Calculated properties

Q: What does GGA-PBEsol give for Na2Al2SeS3 (C2)?
A: The static dielectric constant ε$_{0}$ is 8.

Q: What does GGA-PBEsol give for orthorhombic BAl$_{3}$P$_{2}$As$_{2}$ (Cmm2, #35) (remark: doubtful)?
A: The static dielectric constant ε$_{0}$ is 12.

Q: What does GGA-PBEsol give for orthorhombic ordered Ta$_{0.5}$Nb$_{0.5}$N (Imm2, #44) (-1% biaxial strain in the (001) plane) (remark: doubtful)?
A: The static dielectric constant ε$_{0}$ is 24.

Task: estimate the GGA-PBEsol result for Al₂SSeTe (P1) (P1 configuration, 62% heteroatomic pairs) (remark: doubtful: it relaxed to a cell whose proportions differ from the given one's by over 8%).
Answer: static dielectric constant ε$_{0}$ 10

Task: estimate the r2SCAN meta-GGA result for orthorhombic ZrSiO$_{4}$ (zirconium silicate) (Cmmm, #65).
Answer: static dielectric constant ε$_{0}$ 30
Experimentally, ZrSiO4 (zircon, I41/amd) has a static permittivity of 12 (ceramic, approximate value).

Task: estimate the r2SCAN meta-GGA result for tetragonal ordered Ge$_{0.5}$Si$_{0.5}$O$_{2}$ (I4$_{1}$md, #109) (+3% biaxial strain in the (001) plane, other dimensions held).
Answer: static dielectric constant ε$_{0}$ 23

Task: estimate the GGA-PBEsol result for hexagonal LiGaC (P6$_{3}$/mmc, #194).
Answer: static dielectric constant ε$_{0}$ 129

Task: estimate the GGA-PBEsol result for hexagonal ZnSe (zinc selenide) (P6$_{3}$mc, #186) (-1.6% uniaxial strain along [11-20]) (remark: doubtful).
Answer: static dielectric constant ε$_{0}$ 10
When ZnSe (sphalerite, F-43m) is measured, the static permittivity is 9.12 (single crystal, clamped (constant strain)).

Q: What does r2SCAN meta-GGA give for tetragonal K$_{2}$UO$_{4}$ (potassium uranate) (I4/mmm, #139) (+2% biaxial strain in the (100) plane)?
A: The static dielectric constant ε$_{0}$ is 13.

Q: What does GGA-PBEsol give for anti-CdCl2-type Cs2O (R-3m) (-1.5% biaxial strain in the (0001) plane)?
A: The static dielectric constant ε$_{0}$ is 11.

Q: What does GGA-PBEsol give for rhombohedral IrAsF$_{6}$ (R$\bar{3}$, #148)?
A: The static dielectric constant ε$_{0}$ is 14.

Q: What does GGA-PBEsol give for monoclinic Ba$_{2}$BiTaO$_{6}$?
A: The static dielectric constant ε$_{0}$ is 70.